Calculations on tetragonal K2RbH2F [I4/mmm] ((001) in-plane biaxial strain of -0.75%) with LDA yield a strain energy Es of 0.423 meV atom⁻¹ and an average in-plane stress (tensile positive) of -0.511 GPa.
Calculations on K3Na6As2P [Immm] (-1.5% biaxial strain in the (010) plane) with GGA-PBEsol yield a strain energy Es of 1.442 meV atom⁻¹ and an average in-plane stress (tensile positive) of -0.653 GPa.
With PET-MAD-S 1.6 (machine-learned potential), we obtain for tetragonal GaAlFe6Si4 [I4/mmm] (+3% strain along [001], no Poisson relaxation) a strain energy Es of 10.57 meV atom⁻¹ and a σ_uniaxial (tensile > 0) of 10.07 GPa.
With GGA-PBEsol, we obtain for tetragonal ZnFr2F5 [P4/mmm] (-2% uniaxial strain parallel to [110]) a strain energy Es of 0.487 meV atom⁻¹ and a σ_uniaxial (tensile > 0) of -0.359 GPa.
Calculations on cubic SrBa3O4 [Pm-3m] (strained +4.5% in shear between [110] and [001]) with CHGNet 0.3.0 (machine-learned potential) yield a strain energy Es of 3.539 meV atom⁻¹ and a stress in shear of 1.184 GPa.
With PET-MAD-S 1.6 (machine-learned potential), we obtain for GaAlPSb [Pmm2] (+2% biaxial strain in the (010) plane) a strain energy Es of 7.394 meV atom⁻¹ and an average in-plane stress (tensile positive) of 2.391 GPa.
With PET-OMAD-S (machine-learned potential), we obtain for orthorhombic SnCu2Te3 [Imm2] ((010) in-plane biaxial strain of +2%) a strain energy Es of 6.045 meV atom⁻¹ and an average in-plane stress (tensile positive) of 1.691 GPa.
Calculations on tetragonal Hg3SeTe2 [I-4m2] (-0.75% uniaxial strain parallel to [100]) with Stillinger-Weber (force field) yield a strain energy Es of 0.243 meV atom⁻¹ and a σ_uniaxial (tensile > 0) of -0.326 GPa.
With GGA-PBEsol, we obtain for monoclinic ZnCd2PbSe4 [Pm] ((001) biaxial strain, ε∥ = +2.4%, ε⊥ = 0) a strain energy Es of 7.498 meV atom⁻¹ and an average in-plane stress (tensile positive) of 1.738 GPa.
With rev-vdW-DF2, we obtain for hexagonal MoWS4 [P-6m2] (-3% uniaxial strain parallel to [11-20]) a strain energy Es of 12.08 meV atom⁻¹ and a σ_uniaxial (tensile > 0) of -7.397 GPa.
Calculations on trigonal GeSi3 [P3m1] ((0001) in-plane biaxial strain of +1.2%) with GGA-PBEsol yield a strain energy Es of 3.873 meV atom⁻¹ and an average in-plane stress (tensile positive) of 2.475 GPa.
Calculations on trigonal Ga2In2STe3 [P3m1] ((0001) in-plane biaxial strain of -1.5%) with rVV10 yield a strain energy Es of 3.172 meV atom⁻¹ and an average in-plane stress (tensile positive) of -1.079 GPa.
Calculations on rhombohedral ZnGaScO4 [R3m] ((0001) biaxial strain, ε∥ = +1.5%, ε⊥ = 0) with LDA yield a strain energy Es of 6.729 meV atom⁻¹ and an average in-plane stress (tensile positive) of 6.284 GPa.
Calculations on MgSbSe2I [C2/m] (-1.6% uniaxial strain along [100]) with GGA-PBEsol yield a strain energy Es of 0.910 meV atom⁻¹ and a σ_uniaxial (tensile > 0) of -0.678 GPa.
With r²SCAN, we obtain for zinc-blende GaSb [F-43m] (-1.2% biaxial strain in the (111) plane) a strain energy Es of 3.448 meV atom⁻¹ and an average in-plane stress (tensile positive) of -1.560 GPa.
Calculations on orthorhombic In2ScYN4 [Pmm2] (-1% uniaxial strain parallel to [001]) with MS1 yield a strain energy Es of 1.425 meV atom⁻¹ and a σ_uniaxial (tensile > 0) of -2.920 GPa.
With rVV10, we obtain for trigonal Hf3S3SeTe2 [P31m] (strained +3.38% in shear between [11-20] and [0001]) a strain energy Es of 0.823 meV atom⁻¹ and a stress in shear of 0.282 GPa.
Calculations on tetragonal Ga2ZnSiAs4 [I-42m] ((100) in-plane biaxial strain of -1%) with GGA-PBEsol yield a strain energy Es of 1.648 meV atom⁻¹ and an average in-plane stress (tensile positive) of -1.216 GPa.
With PET-OMat-S (machine-learned potential), we obtain for rhombohedral potassium hexafluoroarsenate(V) [R-3] (-3% uniaxial strain parallel to [0001]) a strain energy Es of 1.419 meV atom⁻¹ and a σ_uniaxial (tensile > 0) of -1.054 GPa.
With PET-OMat-S (machine-learned potential), we obtain for orthorhombic CuRuY [Imma] ((001) in-plane biaxial strain of -1%) a strain energy Es of 1.773 meV atom⁻¹ and an average in-plane stress (tensile positive) of -1.675 GPa.
Calculations on rhombohedral Ga5InSb6 [R3] ((0001) biaxial strain, ε∥ = +2%, ε⊥ = 0) with PET-OMAD-S (machine-learned potential) yield a strain energy Es of 8.149 meV atom⁻¹ and an average in-plane stress (tensile positive) of 2.105 GPa.
With SevenNet-0 (machine-learned potential), we obtain for CdZn2In2O6 [R3m] (-1.5% biaxial strain in the (11-20) plane) a strain energy Es of 3.027 meV atom⁻¹ and an average in-plane stress (tensile positive) of -2.280 GPa.
With GGA-PBEsol, we obtain for CdZnSSe [Pmm2] (+2.4% biaxial strain in the (001) plane) a strain energy Es of 4.639 meV atom⁻¹ and an average in-plane stress (tensile positive) of 1.385 GPa.
With LDA, we obtain for massicot (plumbous oxide) ((100) in-plane biaxial strain of -0.5%) a strain energy Es of 0.325 meV atom⁻¹ and an average in-plane stress (tensile positive) of -0.594 GPa.
With LDA, we obtain for monoclinic Nb3Ta3As3Sb2P [C2] ((001) in-plane biaxial strain of -2.25%) a strain energy Es of 24.86 meV atom⁻¹ and an average in-plane stress (tensile positive) of -10.21 GPa.
With GGA-PBEsol, we obtain for monoclinic Zn3CdSe2Te2 [Pm] ((010) biaxial strain, ε∥ = -3.6%, ε⊥ = 0) (remark: doubtful: two programs disagree under PBEsol) a strain energy Es of 29.01 meV atom⁻¹.
Calculations on monoclinic Ag3ScAs2O8 [C2/m] (+2% uniaxial strain parallel to [010]) with r2SCAN+D3(BJ)-ATM+SOC yield a strain energy Es of 2.019 meV atom⁻¹ and a σ_uniaxial (tensile > 0) of 2.444 GPa.
Calculations on orthorhombic Pt5Mn [Cmmm] ((010) in-plane biaxial strain of +1%) with PET-OMat-S (machine-learned potential) yield a strain energy Es of 1.963 meV atom⁻¹ and an average in-plane stress (tensile positive) of 1.977 GPa.
Calculations on In4AsPSb2 [I-4] (+2% uniaxial strain along [001], other dimensions held) with r2SCAN+D3(BJ)-ATM yield a strain energy Es of 2.879 meV atom⁻¹ and a σ_uniaxial (tensile > 0) of 1.501 GPa.
With PET-MAD-S 1.6+D3(BJ) (machine-learned potential), we obtain for orthorhombic B2NP [Pmn2_1] (strained +1.8% in shear between [100] and [010]) a strain energy Es of 1.732 meV atom⁻¹ and a stress in shear of 3.630 GPa.
Calculations on HfSSe [P3m1] (+2% biaxial strain in the (0001) plane, other dimensions held) with rVV10 yield a strain energy Es of 8.777 meV atom⁻¹ and an average in-plane stress (tensile positive) of 2.786 GPa.
Calculations on PtSeSO8 [Cm] (+0.8% biaxial strain in the (010) plane) with rev-vdW-DF2 yield a strain energy Es of 0.345 meV atom⁻¹ and an average in-plane stress (tensile positive) of 0.490 GPa.